Computed values

LiNa$_{2}$Rb$_{3}$I$_{6}$ in No. 12 was studied in r2SCAN+rVV10, where its minimum Li–I interatomic distance equals 3.11 angstrom, its minimum Na–I interatomic distance equals 3.22 angstrom and its minimum Rb–I interatomic distance equals 3.57 angstrom.
Within r2SCAN+rVV10, PtS$_{2}$O$_{8}$ in No. 14 is found to have a minimum S–O interatomic distance of 1.41 angstrom and a minimum Pt–O interatomic distance of 1.96 angstrom.